First-principles data

[r²SCAN] diffusion of the Al self-interstitial along the metastable form of the coincidence interface of Al-terminated θ-CuAl2(001) with Ta-terminated WC-type TaN(0001), matched at 3:15 surface cells, rotated by 15°, TaN strained by 0.1% and -3.7% (remark: this method missed its lab check; an idealized interface; the defect's lowest form includes an antisite, and might come apart; the clean interface may be only metastable): defect segregation energy with respect to bulk CuAl2 (negative = bound) = -1.78 eV
[HSE06] HfSiO4 (space group I41/amd), B on Si's site next to interstitial H, in its lowest form at each charge (remark: the pair may not be bound; not checked against measurements): lowest diagonal component of the elastic dipole tensor in its principal axes, for charge state -2 and a Fermi level at the valence band edge (positive if it swells the crystal) = 0.6 eV, intermediate principal double-force moment of the defect (elastic dipole, positive = expansive), charge -2, Fermi level at the top of the valence band = 3.5 eV, largest principal value of the elastic dipole tensor in charge state -2 with the Fermi level at the VBM (positive for lattice expansion) = 12.7 eV
[rev-vdW-DF2] Mo(C6H6)(CO) on the (110) surface of molybdenum (remark: close to its periodic image, so may depend on the cell's size): C–H bond distance in the adsorbate = 1.14 angstrom, C–O bond distance in the adsorbate = 1.32 angstrom
[RPBE//rev-vdW-DF2] surface reaction SiCl3_ads → SiCl2_ads + Cl_ads on single-crystal Ir(111): barrier height from the adsorbed reactant to the transition state = 0.53 eV
[r2SCAN+rVV10] OH-terminated α-cristobalite SiO2(101) with 4.9 single Si-OH groups per nm², gain peak (mostly the antisymmetric C-H stretch of CH3 bonded to Ga) in the infrared difference spectrum (after less before, reacting groups only, field normal to the surface, 20 cm-1 line width) of the step O-H* + GaMe3 → O-GaMe2* + CH4, slab model with a cell area of 1.6 nm² (remark: such values missed their lab check in r2SCAN+rVV10; the product may have lower forms): ν̃_harm = 3112 cm^-1
[PBEsol] 2-atom Au cluster on TiN(111) capped by 1 ML NH occupying the N sites of the following layer, lowest-energy structure found, unreacted with the surface (remark: the same calculation in r2SCAN+rVV10 missed its lab check; an idealized termination): cluster binding energy per atom vs. separated adatoms on the surface (positive = bound) = 0.33 eV, detachment energy of one atom to an isolated adatom = 0.67 eV, energy per atom relative to the bulk metal = 1.67 eV, average binding energy per atom of the supported cluster, free-atom reference (positive = bound) = 2.06 eV
[ωB97M-V/SMD//B3LYP-D4] aqueous cleavage of the Si-Si bond of SiH3-SiH3 (a cluster model of silicon) by F⁻ with NH4⁺, 3 extra explicit H2O, [preassociated etchant] = 1 M, associative mechanism (remark: this method missed its lab check): E_elec(PC) rel. to isolated reactants = -93.3 kJ mol⁻¹
[harmonic transition-state theory on optB88-vdW//rev-vdW-DF2] reaction Al(C2H5)2* + NiCl2* → Al(C2H5)2Cl* + NiCl* on the Al/Ni-terminated NiAl(110) surface (remark: the same calculation in rev-vdW-DF2 missed its lab check on barriers; the saddle is only one stage's, and another may be higher; DFT didn't follow the whole path): log10 of the forward rate coefficient in s⁻¹ per surface site at 200 °C, for unit coverages of the reactants = 10.1, log10 of the forward rate coefficient in s⁻¹ per surface site at 300 °C, for unit coverages of the reactants = 10.3, log10 of the forward rate coefficient in s⁻¹ per surface site at 400 °C, for unit coverages of the reactants = 10.5, log₁₀(k_−1/s⁻¹), reverse step, per site with θ = 1 for each reacting adsorbate, T = 300 °C = 10.0
[rev-vdW-DF2] bare Cu2O(111) surface, ordered monolayer of the phosphonic acid C11H26NO3P (R-PO(OH)2 → RPO3H* + H*, R = 11-aminoundecyl, H* on a surface anion), Γ = 4.84 molecules nm⁻², 3/cell (remark: this kind of calculation missed its lab check; such changes were mostly too negative; a non-stoichiometric surface may be more stable; not every molecule is bonded to the surface; protons moved, so the layer isn't quite the equation's product; includes a rearrangement of the surface): work function change upon coating (vacuum level shift, no band bending) = -1.61 eV
[r2SCAN on r2SCAN+rVV10 geometries] amorphous InGaZnO4 with 6.9 OH groups/nm², adsorbed product of the step O-H* + O-MoO2Cl* → (O)2MoO2* + HCl (earlier: MoO2Cl2 binds at O-H and loses Cl as HCl), adsorbed at a surface density of 0.86 × 10¹⁴ per cm² (remark: one small patch, and a learned potential made the glass; the surface is metastable, as it has a lower form; the product may have lower forms): ΔVL on adsorption with respect to the adsorbate-free substrate = 0.65 eV
[HSE06-D3(BJ)//r2SCAN+rVV10] a-Si3N4 with 4.3 NH2/nm² and 4.3 NH/nm², inhibitor layer of chlorotrimethylsilane (bound by SiMe3Cl + H* → SiC3H9* + HCl), 1.16 nm² periodic slab model (remark: r2SCAN+rVV10 missed its lab check on layers' densities and losses; one patch of a glass that a learned potential made; the full layer is unfavourable at 200 °C and 100 Pa; the slab has a lower form; this layer may not form): mean reaction energy of the molecules added between 1.7 and 2.6 per nm² = 0.43 eV, mean reaction energy of the molecules added between 2.6 and 3.4 per nm² = 0.99 eV
[PBEsol] Ni substituting for W at the Σ7 (321)[-111] symmetric tilt grain boundary in bcc W, 1 Ni atom per 0.38 nm² of GB, loaded normal to the GB at 0 K, lateral dimensions fixed, 60-site bicrystal, minimum width 5.5 Å, GB spacing 13 Å, strain relative to the clean bicrystal length, tension positive (remark: not fully relaxed): normal component of stress at 10.5% extension = 22.2 GPa, normal component of stress at 12% extension = 21.5 GPa
[binary-encounter-Bethe (BEB) theory on Hartree-Fock orbitals with an ωB97M-V threshold] gaseous BHBr2, name: dibromoborane (remark: not checked against measurements): total electron-impact ionization cross section at 100 eV = 9.17 Å², total electron-impact ionization cross section at 200 eV = 6.90 Å², total electron-impact ionization cross section at 500 eV = 3.88 Å², total electron-impact ionization cross section at 1000 eV = 2.31 Å²
[r2SCAN+rVV10 on rescaled rev-vdW-DF2 geometries] W in place of one Ru atom 3.0 Å below the Ru(10-10) surface (remark: the same calculation in rev-vdW-DF2 missed its lab check on pure metals): substitution energy E_sub (W on the Ru site, elemental solid reference states) = -0.41 eV, E_segr from a like site at 4.6 Å depth to this site (negative if exothermic) = -0.21 eV
[r2SCAN-D4//ωB97X-D3(BJ)] F-loss channel forming ZnI⁻ in DEA to gaseous ZnFI (remark: not checked against measurements): thermochemical threshold at 0 K = 2.84 eV
[ωB97M-V//ωB97X-D3(BJ)] dissociation of gaseous RhH(CO)3⁺ into Rh(CO)3 and H⁺ (remark: not checked against measurements): energy of dissociation at 0 K = 8.33 eV
[transition-state theory with Eckart tunneling on ωB97M-V//ωB97X-D3(BJ)] bimolecular gas-phase O-transfer step from MoO3 + CO to MoO2 + CO2 (remark: this method missed its lab check on rates; in ωB97M-V at 300 °C it's limited by the products' separation, so only an upper bound; part of the path wasn't followed, so the barrier may be higher; needs a change of spin, so may be far slower; overstated, as the saddle lies below the reactants; the pair may be trapped as a complex): high-pressure-limit log₁₀(reaction efficiency per collision) on the singlet PES at 100 °C = -2.8, high-pressure-limit log₁₀(reaction efficiency per collision) on the singlet PES at 200 °C = -2.2, high-pressure-limit log₁₀(reaction efficiency per collision) on the singlet PES at 300 °C = -1.8, high-pressure-limit log₁₀(reaction efficiency per collision) on the singlet PES at 400 °C = -1.6
[scalar-relativistic ωB97M-V] two-atom system of uncharged Ga and Hg in free space, lowest state found, referenced to the free atoms (remark: not checked against measurements): potential energy of interaction with the atoms 0.8 Å apart = 525.5 eV, potential energy of interaction with the atoms 0.9 Å apart = 326.6 eV, potential energy of interaction with the atoms 1 Å apart = 207.9 eV, potential energy of interaction with the atoms 1.1 Å apart = 131.9 eV, potential energy of interaction with the atoms 1.2 Å apart = 84.30 eV, potential energy of interaction with the atoms 1.3 Å apart = 54.08 eV
[r²SCAN] amorphous In-Ga-O with In:Ga = 3:1, O atom (bonded to 4 In; 3.26 Å from the defect) at an O vacancy (charge 0; the missing O was bonded to 3 In; nearest metals In at 1.7 Å, In at 2.0 Å, In at 2.1 Å, In at 3.7 Å and In at 3.7 Å) (remark: not checked against measurements; a learned potential made the glass; the structure isn't a minimum in HSE06; it may ionize in a larger cell; with the core hole its sign may differ): initial-state oxygen 1s core-electron binding energy minus its mean value in the film without defects = -0.05 eV, O 1s binding energy shift in the initial-state approximation, relative to the same atom without the defect = 0.17 eV
[r2SCAN+rVV10] Zr(NMe2)4 adsorbed on bare Si0.5Ge0.5(100), with buckled dimers (p(2×2)), adsorbed without dissociation, 0.82/nm² (remark: one random arrangement of the alloy): slab deformation energy = 0.81 eV, molecular deformation energy on adsorption = 2.81 eV, adsorbate-surface interaction energy relative to the deformed fragments = -7.86 eV, nonlocal dispersion component of E_ads = -0.88 eV
[DD-PBE0 on HSE06 geometries] cubic yttrium sesquioxide, Y-site vacancy (VY), spin-1 defect with charge +1, at the yttrium site surrounded by 6 oxygen atoms at an average of 2.28 Å, symmetry close to C1 (remark: the state is in doubt): net unpaired spin on all oxygen atoms combined = 2.02 electrons, net unpaired spin on all yttrium atoms combined = -0.02 electrons
[HSE06 on r2SCAN+rVV10 geometries] a free-standing (100) film of 6 cation layers cut from antipolar orthorhombic (Pbca) ZrO2, indexed on a 10.1 × 5.3 × 5.1 Å cell, at +3% biaxial strain, bare (remark: this method missed its lab check; it may have no barrier to the lower form; only metastable; the k-mesh can miss a band edge): ionisation potential from the bulk valence band maximum averaged over the two faces = 8.69 eV
[LAK on r2SCAN geometries] amorphous In-Ga-Zn oxide (In:Ga:Zn = 1:1:4), Zn atom (bonded to 4 O at 1.86 to 2.03 Å), defect-free, quenched sample 2 (remark: such values missed their lab check; a learned potential made the glass): zinc-67 quadrupolar coupling C_Q = -22.6 MHz
[HISS] Si dangling bond (backed by three O) near the interface of SiO2 on Si(001) under 1.5% biaxial compression, 3.3 angstroms inside the SiO2 (amorphous) from interface 2 (remark: one site in one model; the same calculation in HSE06 missed its lab check): effective correlation energy U_eff at charge state 0 = 1.61 eV
[PBEsol] P21/c HfO2 co-doped with 6.25% Al and 3.12% Ti on the cation sublattice, charge-compensated by vacancies on 1.56% of O sites, stress-free, Hf29Al2TiO63 SQS supercell, one configuration (remark: not checked against measurements): calculated band gap (counting any defect levels) = 3.25 eV
[optB88-vdW//rev-vdW-DF2] reaction Mo((CH3)3CN)2(N(CH3)2)2(g) + 2 SiH4(g) → MoSi2(s) + 2 CH3C(CH2)CH3(g) + 2 CH3NCH2(g) + 6 H2(g) + N2(g) (remark: this method missed its lab check, putting depositions too far uphill): electronic energy of reaction = 2.68 eV, reaction Gibbs energy at 200 °C with all gaseous species at partial pressures of 1 bar = -3.31 eV, reaction Gibbs energy at 300 °C with all gaseous species at partial pressures of 1 bar = -4.37 eV, reaction Gibbs energy at 400 °C with all gaseous species at partial pressures of 1 bar = -5.45 eV
[r2SCAN on r2SCAN+rVV10 geometries] pristine CoSi2(111) terminated by a complete Si–Co–Si triple layer, N atom (bonded to 2 C and Zr) of intact adsorbed Zr(NEtMe)4, adsorbed at a surface density of 0.91 × 10¹⁴ per cm²: Bader effective charge of nitrogen in the ground state = -1.27 e
[r2SCAN ΔSCF on r2SCAN+rVV10 geometries] bare Co(0001), O atom (bonded to C, and to 3 Co of the surface; accepting an H bond from O) of intact adsorbed acetylacetone (enol), coverage 1.19 per nm² (remark: not checked against measurements): core-level O 1s binding-energy shift (relative to O bonded to C in gaseous Hacac, after adding the adsorbate-free surface's work function) = -0.84 eV, initial-state part of the O 1s shift (relative to O bonded to C in gaseous Hacac, after adding the adsorbate-free surface's work function) = 2.52 eV, final-state (screening) part of the O 1s shift (relative to O bonded to C in gaseous Hacac, after adding the adsorbate-free surface's work function) = -3.36 eV
[B3LYP-D4/C-PCM] second transition state in the aqueous cleavage of the Hf-O bond of Hf(OH)3-OZr(OH)3 (a cluster model of doped or mixed HfO2) by HCl, 3 further explicit waters, etchant at 1 mol/L, its parts already together, a path on which the metal first binds the new group; at this point: Hf-O breaks: internuclear distance of the scissile Hf–O bond to the leaving group = 3.346 angstrom, imaginary frequency magnitude = 123 cm^-1
[rev-vdW-DF2//PBE0-D3(BJ)] the gas-phase reaction Al(CH2CHCH2)(N(CH3)2)2 → Al(CH2CHCH2)(N(CH3)2) + N(CH3)2 (remark: not checked against measurements): ΔH_rxn at 298 K = 348.4 kJ mol⁻¹
[transition-state theory on rev-vdW-DF2//r2SCAN+rVV10] clean C54-TiSi2(001), MoO2Cl2 adsorbed on a full inhibitor layer of pyridine (bound by pyridine → C5H4N* + H*; 3.8 per nm²), less one molecule per cell,, 1.57 nm² periodic slab model (remark: not checked against measurements; the slab has a lower form; with estimated vibrations): activation energy of non-dissociative desorption at 400 °C (Arrhenius) = 1.38 eV, log10 of the rate coefficient for molecular desorption in s⁻¹ at 250 °C = 4.6, log10 of the rate coefficient for molecular desorption in s⁻¹ at 400 °C = 7.6, log10 of the rate coefficient for molecular desorption in s⁻¹ at 550 °C = 9.4
[ωB97M-V/SMD//B3LYP-D4] H3O⁺-assisted B–O bond scission by aqueous HF in the B(OH)F–OSi(OH)3 cluster model of borosilicate glass, 3 extra explicit H2O, [preassociated etchant] = 1 M, associative mechanism (remark: this method missed its lab check): electronic energy of the pre-reaction complex with respect to the separated reactants = -41.6 kJ mol⁻¹, electronic energy of the first transition state (B–F bond formation with hydrogen transfer) with respect to the isolated reactants = -33.4 kJ mol⁻¹, ΔE_elec of the first intermediate (adduct) vs. separated reactants = -78.9 kJ mol⁻¹, electronic energy of the second transition state (hydrogen transfer) with respect to the isolated reactants = -56.6 kJ mol⁻¹, electronic energy change on forming the second intermediate (an adduct) from the isolated reactants = -67.0 kJ mol⁻¹, E_elec(PC) rel. to isolated reactants = -84.6 kJ mol⁻¹